Computed values

crystal  space group  system  method  remark  result
AgP₃S₆  P2/c  hole carriers  HSE06+SOC  -  Seebeck coefficient at 300 K (doping 1e+18 per cm³) 628 μV/K; Seebeck coefficient at 300 K (doping 1e+19 per cm³) 431 μV/K; Seebeck coefficient at 300 K (doping 1e+20 per cm³) 246 μV/K; Seebeck coefficient at 300 K (doping 1e+21 per cm³) 95 μV/K
Cu₂S₂SeSi  Imm2  n-type carriers  HSE06+SOC  -  Seebeck coefficient at 300 K (doping 1e+18 per cm³) -494 μV/K; Seebeck coefficient at 300 K (doping 1e+19 per cm³) -300 μV/K; Seebeck coefficient at 300 K (doping 1e+20 per cm³) -131 μV/K; Seebeck coefficient at 300 K (doping 1e+21 per cm³) -31 μV/K
O₄SnTi  Cmmm  n-type carriers  HSE06+SOC  -  Seebeck coefficient at 300 K (doping 1e+18 per cm³) -441 μV/K; Seebeck coefficient at 300 K (doping 1e+19 per cm³) -248 μV/K; Seebeck coefficient at 300 K (doping 1e+20 per cm³) -91 μV/K; Seebeck coefficient at 300 K (doping 1e+21 per cm³) -25 μV/K
As₃In₄P  P-43m  n-type carriers  HSE06+SOC  -  Seebeck coefficient at 300 K (doping 1e+18 per cm³) -116 μV/K; Seebeck coefficient at 300 K (doping 1e+19 per cm³) -37 μV/K
C₁₀H₁₈O₄Pb  P-1  n-type carriers  r²SCAN+SOC  The electrons are so heavy that they may hop rather than move in bands, which the calculation assumes  Seebeck coefficient at 300 K (doping 1e+18 per cm³) -665 μV/K; Seebeck coefficient at 300 K (doping 1e+19 per cm³) -467 μV/K; Seebeck coefficient at 300 K (doping 1e+20 per cm³) -266 μV/K; Seebeck coefficient at 300 K (doping 1e+21 per cm³) -54 μV/K
Al(OH)₂Cl·2H₂O  C2/c  hole carriers  r²SCAN+SOC  The holes are so heavy that they may hop rather than move in bands, which the calculation assumes  Seebeck coefficient at 300 K (doping 1e+18 per cm³) 800 μV/K; Seebeck coefficient at 300 K (doping 1e+19 per cm³) 602 μV/K; Seebeck coefficient at 300 K (doping 1e+20 per cm³) 403 μV/K; Seebeck coefficient at 300 K (doping 1e+21 per cm³) 204 μV/K
mercuric tellurite (HgTeO₃)  P-1  n-type carriers  HSE06+SOC  -  Seebeck coefficient at 300 K (doping 1e+18 per cm³) -560 μV/K; Seebeck coefficient at 300 K (doping 1e+19 per cm³) -363 μV/K; Seebeck coefficient at 300 K (doping 1e+20 per cm³) -182 μV/K; Seebeck coefficient at 300 K (doping 1e+21 per cm³) -54 μV/K
B₃O₉RbSr₄  Ama2  hole carriers  r²SCAN+SOC  The holes are so heavy that they may hop rather than move in bands, which the calculation assumes  Seebeck coefficient at 300 K (doping 1e+18 per cm³) 709 μV/K; Seebeck coefficient at 300 K (doping 1e+19 per cm³) 511 μV/K; Seebeck coefficient at 300 K (doping 1e+20 per cm³) 313 μV/K; Seebeck coefficient at 300 K (doping 1e+21 per cm³) 119 μV/K